First-principles data

## Ga$_2$Se$_2$Te in I4$_1$md, No. 109
SevenNet-0 (machine-learned potential) results
formation enthalpy: -0.54 eV/atom

## BeHgSi2As4 in I-4
MACE-MPA-0 (machine-learned potential) results
formation enthalpy: -0.06 eV/atom

## Cr$_4$BC in P4/nbm, No. 125, m/n superlattice, m = 1, n = 1
LDA results
remark: doubtful: it includes the strain energy of another functional's geometry
formation enthalpy: -0.20 eV/atom

## CdInSbSe in R3m
PBEsol results
formation enthalpy: -0.29 eV/atom

## ordered Ba$_{0.5}$Sr$_{0.5}$Sb$_2$ in P$\bar{1}$, No. 2, m/n superlattice, m = 2, n = 2
PET-OMat-S (machine-learned potential) results
formation enthalpy: -0.69 eV/atom

## Co$_2$AsTe$_2$, freestanding sheet
r2SCAN+rVV10 results
formation enthalpy: -0.12 eV/atom

## MgSrPF in P4/nmm, No. 129
PET-MAD-S 1.6+D3(BJ) (machine-learned potential) results
formation enthalpy: -2.34 eV/atom

## Cd$_3$Y in Fm$\bar{3}$m, No. 225
r2SCAN results
remark: doubtful: it includes the strain energy of another functional's geometry
formation enthalpy: -0.31 eV/atom